Calculations on an In atom (bonded to 6 O at 2.15 to 2.25 Å) in a-InGaZnO4 (low density, 5.53 g/cc) (sample 2, generated by quenching, no defect introduced) with LAK on r2SCAN geometries (remark: such values missed their lab check, which had only other elements; a learned potential made the glass; the sign means little, as η is near 1) yield a C_Q (e²qQ/h) of ¹¹⁵In of -123 MHz.
Calculations on an In atom (neighbours O at 2.16, 2.19, 2.20, 2.21 and 2.25 Å; H at 1.81 Å; nearest metal In at 3.24 Å; 1.81 Å from the defect) at interstitial H (charge -1; as H on metal; nearest metals In at 1.8 Å, In at 2.1 Å, In at 3.1 Å, In at 3.5 Å and In at 3.7 Å) in amorphous In-Ga mixed oxide with a molar In-to-Ga ratio of 3:1 with HSE06 on r2SCAN geometries (remark: such values missed their lab check, which had only other elements; a learned potential made the glass; usually not the lowest form at this charge; the sign means little, as η is near 1) yield a C_Q (e²qQ/h) of ¹¹⁵In of -216 MHz and an electric field gradient asymmetry parameter of 0.97.
Calculations on an In atom (bonded to 5 O; 2.80 Å from the defect) at interstitial H (charge -1; as a hydroxyl; nearest metals Zn at 2.4 Å, Ga at 2.5 Å, In at 2.6 Å, In at 2.7 Å and In at 2.8 Å) in amorphous InGaZnO_x (In/Ga/Zn molar ratio 5/1/3) with LAK on r2SCAN geometries (remark: such values missed their lab check, which had only other elements; a learned potential made the glass; metals trap two of the electrons, and in HSE06 such forms are almost never as stable as charge +1; the sign means little, as η is near 1) yield a C_Q (e²qQ/h) of ¹¹⁵In of 39 MHz.
With r2SCAN meta-GGA, we obtain for an In atom (bonded to 5 O; 3.98 Å from the defect) at an O vacancy holding two H (charge +2; as one H on metal and a hydroxyl; the missing O was bonded to 2 In, 1 Ga and 1 Zn; nearest metals Ga at 1.7 Å, In at 2.2 Å, Zn at 2.6 Å, In at 2.7 Å and Ga at 3.7 Å) in amorphous InGaZnO_x (In/Ga/Zn molar ratio 1/3/2) (remark: such values missed their lab check, which had only other elements; a learned potential made the glass) a C_Q (e²qQ/h) of ¹¹⁵In of -91 MHz and an electric field gradient asymmetry parameter of 0.20.
Calculations on an In atom (bonded to 6 O; 3.80 Å from the defect) at an O vacancy (charge 0; the missing O was bonded to 3 In and 1 Zn; nearest metals In at 1.7 Å, In at 2.1 Å, Zn at 2.4 Å, In at 2.7 Å and Zn at 3.1 Å) in amorphous InGaZnO_x (In/Ga/Zn molar ratio 4/2/3) with LAK on r2SCAN geometries (remark: such values missed their lab check, which had only other elements; a learned potential made the glass; it may ionize in a larger cell) yield a C_Q (e²qQ/h) of ¹¹⁵In of -123 MHz.
With LAK on r2SCAN geometries, we obtain for an In atom (bonded to 5 O; 3.86 Å from the defect) at interstitial H (charge +1; as a hydroxyl; nearest metals Zn at 2.3 Å, Ga at 2.4 Å, Ga at 2.7 Å, Zn at 2.8 Å and Zn at 3.2 Å) in amorphous InGaZnO_x (In/Ga/Zn molar ratio 1/1/4) (remark: such values missed their lab check, which had only other elements; a learned potential made the glass; includes a lasting rearrangement of the glass) a C_Q (e²qQ/h) of ¹¹⁵In of 169 MHz.
With r2SCAN meta-GGA, we obtain for an In atom (bonded to 6 O; to 5 O without the defect; 3.04 Å from the defect) at an O vacancy (charge 0; the missing O was bonded to 3 In; nearest metals In at 1.8 Å, In at 1.8 Å, In at 3.0 Å, In at 3.2 Å and In at 3.5 Å) in amorphous InGaZnO_x (In/Ga/Zn molar ratio 10/1/1) (remark: such values missed their lab check, which had only other elements; a learned potential made the glass; the sign means little, as η is near 1) a C_Q (e²qQ/h) of ¹¹⁵In of -312 MHz and an electric field gradient asymmetry parameter of 1.
Calculations on an In atom (bonded to 6 O; 3.91 Å from the defect) at an O vacancy holding one H (charge +1; as H on metal; the missing O was bonded to 1 In and 3 Ga; nearest metals Ga at 1.8 Å, In at 2.0 Å, Ga at 2.5 Å, Ga at 2.7 Å and Ga at 3.0 Å) in amorphous In-Ga mixed oxide with a molar In-to-Ga ratio of 1:1 with r2SCAN meta-GGA (remark: such values missed their lab check, which had only other elements; a learned potential made the glass) yield a C_Q (e²qQ/h) of ¹¹⁵In of 215 MHz and an electric field gradient asymmetry parameter of 0.83.
Calculations on an In atom (bonded to 5 O; 3.97 Å from the defect) at an O vacancy holding one H (charge -1; as H on metal; the missing O was bonded to 1 In, 1 Ga and 2 Zn; nearest metals In at 1.8 Å, Zn at 2.0 Å, Zn at 2.3 Å, Ga at 2.7 Å and Ga at 3.5 Å) in amorphous InGaZnO_x (In/Ga/Zn molar ratio 2/1/1) with LAK on r2SCAN geometries (remark: such values missed their lab check, which had only other elements; a learned potential made the glass; it may ionize in a larger cell; metals trap two of the electrons, and in HSE06 such forms are almost never as stable as charge +1) yield a C_Q (e²qQ/h) of ¹¹⁵In of -282 MHz.
Calculations on an In atom (bonded to 5 O at 2.05 to 2.37 Å) in amorphous InGaZnO_x (In/Ga/Zn molar ratio 2/2/1) (sample 4, generated by quenching, no defect introduced) with LAK on r2SCAN geometries (remark: such values missed their lab check, which had only other elements; a learned potential made the glass; the sign means little, as η is near 1) yield a C_Q (e²qQ/h) of ¹¹⁵In of -203 MHz.
Calculations on an In atom (bonded to 6 O at 2.07 to 2.42 Å) in amorphous-phase In2O3 (sample 4, generated by quenching, no defect introduced) with HSE06 on r2SCAN geometries (remark: such values missed their lab check, which had only other elements; a learned potential made the glass) yield a C_Q (e²qQ/h) of ¹¹⁵In of 145 MHz.
With LAK on r2SCAN geometries, we obtain for an In atom (bonded to 4 O and 1 H; to 5 O without the defect; 1.89 Å from the defect) at an O vacancy holding one H (charge +1; as H on metal; the missing O was bonded to 2 In and 2 Zn; nearest metals In at 2.1 Å, Zn at 2.2 Å, Zn at 2.6 Å, In at 2.6 Å and Zn at 3.3 Å) in amorphous In-Zn oxide (In:Zn = 2:1) (remark: such values missed their lab check, which had only other elements; a learned potential made the glass) a C_Q (e²qQ/h) of ¹¹⁵In of 263 MHz.
With r2SCAN meta-GGA, we obtain for an In atom (bonded to 5 O; 3.23 Å from the defect) at an O vacancy holding two H (charge +2; as one H on metal and a hydroxyl; the missing O was bonded to 2 In and 1 Zn; nearest metals Zn at 1.9 Å, In at 2.0 Å, In at 2.3 Å, In at 3.2 Å and In at 3.4 Å) in amorphous In-Zn mixed oxide with a molar In-to-Zn ratio of 1:1 (remark: such values missed their lab check, which had only other elements; a learned potential made the glass; the sign means little, as η is near 1) a C_Q (e²qQ/h) of ¹¹⁵In of 256 MHz and an electric field gradient asymmetry parameter of 0.92.
Calculations on an In atom (bonded to 5 O and 1 H; to 6 O without the defect; 2.19 Å from the defect) at an O vacancy holding one H (charge -1; as H on metal; the missing O was bonded to 2 In and 2 Zn; nearest metals In at 2.2 Å, In at 2.2 Å, Zn at 2.5 Å, Zn at 2.9 Å and Zn at 3.0 Å) in amorphous InGaZnO_x (In/Ga/Zn molar ratio 2/1/2) with HSE06 on r2SCAN geometries (remark: such values missed their lab check, which had only other elements; a learned potential made the glass; it may ionize in a larger cell; metals trap two of the electrons, and in HSE06 such forms are almost never as stable as charge +1; includes a lasting rearrangement of the glass) yield a C_Q (e²qQ/h) of ¹¹⁵In of -257 MHz.
Calculations on an In atom (bonded to 6 O; 3.76 Å from the defect) at an O vacancy (charge 0; the missing O was bonded to 1 In, 2 Ga and 1 Zn; nearest metals Ga at 1.6 Å, In at 1.7 Å, Ga at 2.5 Å, Zn at 2.6 Å and In at 3.8 Å) in amorphous InGaZnO_x (In/Ga/Zn molar ratio 1/2/1) with HSE06 on r2SCAN geometries (remark: such values missed their lab check, which had only other elements; a learned potential made the glass) yield a C_Q (e²qQ/h) of ¹¹⁵In of -418 MHz.
Calculations on an In atom (bonded to 6 O; 3.46 Å from the defect) at interstitial H (charge +1; as a hydroxyl; nearest metals Ga at 2.6 Å, In at 2.6 Å, Ga at 2.7 Å, In at 2.8 Å and In at 3.0 Å) in amorphous InGaZnO_x (In/Ga/Zn molar ratio 2/3/1) with HSE06 on r2SCAN geometries (remark: such values missed their lab check, which had only other elements; a learned potential made the glass; the sign means little, as η is near 1) yield a C_Q (e²qQ/h) of ¹¹⁵In of -219 MHz.
Calculations on an In atom (bonded to 6 O at 2.14 to 2.45 Å) in amorphous In-Ga-Zn oxide (In:Ga:Zn = 3:1:2) (defect-free, quenched sample 2) with r2SCAN meta-GGA (remark: such values missed their lab check, which had only other elements; a learned potential made the glass) yield a C_Q (e²qQ/h) of ¹¹⁵In of 221 MHz and an electric field gradient asymmetry parameter of 0.62.
Calculations on an In atom (bonded to 5 O; 3.46 Å from the defect) at interstitial H (charge -1; as H on metal; nearest metals In at 1.8 Å, Zn at 2.2 Å, Zn at 2.5 Å, Zn at 3.2 Å and In at 3.3 Å) in amorphous In-Ga-Zn oxide (In:Ga:Zn = 5:1:6) with HSE06 on r2SCAN geometries (remark: such values missed their lab check, which had only other elements; a learned potential made the glass; usually not the lowest form at this charge) yield a C_Q (e²qQ/h) of ¹¹⁵In of 187 MHz.
With LAK on r2SCAN geometries, we obtain for an In atom (bonded to 5 O; 2.16 Å from the defect) at an O vacancy (charge +2; the missing O was bonded to 3 In and 1 Ga; nearest metals Ga at 2.1 Å, In at 2.2 Å, In at 2.6 Å, In at 2.6 Å and Ga at 3.3 Å) in amorphous In-Ga mixed oxide with a molar In-to-Ga ratio of 2:1 (remark: such values missed their lab check, which had only other elements; a learned potential made the glass) a C_Q (e²qQ/h) of ¹¹⁵In of 204 MHz.
With r2SCAN meta-GGA, we obtain for an In atom (bonded to 6 O; to 5 O without the defect; 3.84 Å from the defect) at interstitial H (charge -1; as H on metal; nearest metals Zn at 1.6 Å, Zn at 1.7 Å, In at 2.9 Å, In at 3.1 Å and Zn at 3.3 Å) in amorphous InGaZnO_x (In/Ga/Zn molar ratio 2/1/3) (remark: such values missed their lab check, which had only other elements; a learned potential made the glass; usually not the lowest form at this charge) a C_Q (e²qQ/h) of ¹¹⁵In of 165 MHz and an electric field gradient asymmetry parameter of 0.77.
With HSE06 on r2SCAN geometries, we obtain for an In atom (neighbours O at 2.02, 2.11 and 2.21 Å; H at 1.75 Å; nearest metal In at 3.19 Å; 1.75 Å from the defect) at an O vacancy holding one H (charge -1; as H on metal; the missing O was bonded to 3 In and 1 Ga; nearest metals In at 2.2 Å, In at 2.2 Å, Ga at 2.6 Å, In at 2.9 Å and In at 3.0 Å) in amorphous InGaZnO_x (In/Ga/Zn molar ratio 4/1/1) (remark: such values missed their lab check, which had only other elements; a learned potential made the glass; metals trap two of the electrons, and in HSE06 such forms are almost never as stable as charge +1; includes a lasting rearrangement of the glass) a C_Q (e²qQ/h) of ¹¹⁵In of -407 MHz and an electric field gradient asymmetry parameter of 0.77.